r²SCAN+D3(BJ) predicts that a (010)-oriented surface of Al6PAs5 [No. 8] (18.0 Å film) has a conduction band minimum below the vacuum level of 4.41 eV.
r2SCAN meta-GGA predicts that a (110)-oriented surface of Nb2W2Mo [No. 42] (5.2 Å film) has an avg. NN distance r_NN of 2.545 angstrom, a film thickness measured between the outermost atomic centers of 3.721 angstrom and a shortest interatomic distance of 2.460 angstrom.
r²SCAN+rVV10 gives a (10-11)-oriented surface of Co3Cu2 [No. 166] (8.5 Å film) an electronic density of states near the Fermi level (within about 0.2 eV) of 0.624 states/eV per atom, a spin polarization P close to the Fermi level of -53.77 % and a maximum local spin moment of 2.033 Bohr magnetons.
SevenNet-0 (machine-learned potential) predicts that HfPt2O6 [No. 162] has a G_H of 62.56 GPa, a Hill Young's modulus E_H of 169.7 GPa, an elastic modulus C11 of 320.7 GPa, an elastic modulus C12 of 208.1 GPa, an elastic modulus C13 of 164.4 GPa and an elastic modulus C33 of 185.6 GPa.
r2SCAN meta-GGA gives the V_Rh^0 defect in KSrRhH6 [No. 216] (36-atom cell) (remark: doubtful: the result may have an error that comes from the set-up or the analysis) an average outward movement of the atoms coordinating the defect site of -0.670 angstrom.
DFT (PBEsol) gives Pb4Se3 [No. 12] an a-axis length of 7.092 angstrom, a unit cell dimension b of 4.099 angstrom, a lattice parameter c of 14.06 angstrom, a mass per unit volume of 8.786 g/cm^3, an avg. NN distance r_NN of 2.994 angstrom and an average bond length from Se to its 6 closest atoms of 3.023 angstrom.
r2SCAN meta-GGA predicts that a (100)-oriented surface of ZrIr2In [No. 139] (6.4 Å film) has an electronic density of states near the Fermi level (within about 0.2 eV) of 0.790 states/eV per atom.
BEEF-vdW gives Hf5Zr2C7 [No. 139] a formation energy of -0.98 eV/atom.
HSE06 hybrid DFT predicts that a (10-10)-oriented surface of CaCu2Al [No. 166] (12.1 Å film) has an electronic density of states near the Fermi level (within about 0.2 eV) of 0.382 states/eV per atom.
rVV10 gives the Cd_In defect (next to 1 In and 3 Se) in In2GaSe3 [No. 12] (1 in 12) an energy of substitution of 0.69 eV.
HSE06 hybrid DFT predicts that a neutral B interstitial in T2-Ta5B2Si [I4/mcm] (32-atom cell) has an electronic density of states near the Fermi level (within about 0.4 eV) of 0.221 states/eV per atom.
r²SCAN+D3(BJ)+SOC gives a (11-20)-oriented surface of TiNb2N3 [No. 187] (8.7 Å film) (remark: doubtful: it includes the strain energy of another functional's geometry) a specific surface energy of 3.42 J m⁻².
rigid-ion Morse (force field) gives ordered Sn0.75Si0.25O2 [No. 143] a cell volume per atom of 24.6 Å³/atom.
DFT (PBEsol) gives the Al_In^0 defect in BeInAlSe4 [No. 82] (56-atom cell, from the pure elements) a formation energy of -0.74 eV.
rVV10 gives a sheet of Sn2PtS4Se2 [Cm] (2 layers) an electron band mass of 1.12 m₀.
DFT (PBEsol) predicts that TiVCSi [Pmm2] has an electronic density of states near the Fermi level (within about 0.4 eV) of 0.648 states/eV per atom.
r²SCAN+rVV10 gives the Mg_Hf defect in orthorhombic strontium hafnate [No. 62] (1 in 8) a net spin magnetic moment per cell of 2 Bohr magnetons and a maximum local spin moment of 0.320 Bohr magnetons.
vdW-DF2 gives the Ge_As defect (5-fold site) in Sr2Pd4PAs3 [No. 115] (1 in 12) an electronic density of states near the Fermi level (within about 0.4 eV) of 0.547 states/eV per atom.
DFT (PBEsol) gives the (010) surface of NiWO4 [P2/c] (16.9 Å film) (remark: not the ground state) a specific surface energy of 1.14 J m⁻².
r²SCAN+rVV10 predicts that the Mo_Ni^0 defect (site 1 of 2) in D022 MoNi3 (36-atom cell) has an electronic density of states near the Fermi level (within about 0.4 eV) of 0.771 states/eV per atom.
r²SCAN+SOC gives a (110)-oriented surface of La8Ag2Al [No. 12] (14.8 Å film) a work function of 2.72 eV.
DFT (PBEsol) gives the Nb_Ti defect in Ti4Ir7Si6 [No. 229] (1 in 8) an electronic density of states near the Fermi level (within about 0.4 eV) of 0.761 states/eV per atom.
HSE12s predicts that the In_Zn defect (next to 8 Ca) in Ca6AuZn5 [No. 12] (1 in 15) has an electronic density of states near the Fermi level (within about 0.4 eV) of 0.523 states/eV per atom.
r2SCAN meta-GGA gives MoMnGaC [P-3m1] an electronic density of states near the Fermi level (within about 0.4 eV) of 0.412 states/eV per atom, a spin polarization P close to the Fermi level of -23.02 % and a maximum local spin moment of 2.459 Bohr magnetons.
SevenNet-0 (machine-learned potential) gives the In_Hg defect (site 1 of 2) in MgCd3Hg2Te6 [No. 1] (1 in 4) an energy of substitution of -0.42 eV.
DFT (PBEsol) gives the Xe_i^0 defect in CaIn2PbCl6 [No. 146] (30-atom cell, from the pure elements) a formation energy of 0.58 eV.
r²SCAN+D3(BJ) predicts that the F_i^0 defect in Zr2TiS2Se4 [No. 156] (36-atom cell, from the pure elements) has a formation energy of -1.89 eV.
GAM predicts that NbPt3 [No. 11] has an electronic density of states near the Fermi level (within about 0.4 eV) of 0.548 states/eV per atom.
evGW0@PBEsol gives Ba8CaSe3Te6 [No. 157] a calculated band gap of 2.63 eV.
DFT (PBEsol) gives a thin (0001)-oriented layer of NiCu2Al2 (about 10 Å thick (on the ordered crystal's own axes), with Mg for the outermost Al) (remark: doubtful) a maximum local spin moment of 0.111 Bohr magnetons.
PBEsol+DMFT gives the (101) surface of CsRh2As2 [I4/mmm] (3.8 Å film) a maximum dynamically screened moment of a d shell in the paramagnetic state of 0.101 Bohr magnetons, a largest unscreened (instantaneous) d-shell local moment of 1.198 Bohr magnetons and a mass enhancement m*/m of 1.083.
vdW-DF3-opt1 gives an atomically thin sheet of Li2TeCl6 [No. 162] (2 layers) a conduction band minimum below the vacuum level of 4.49 eV.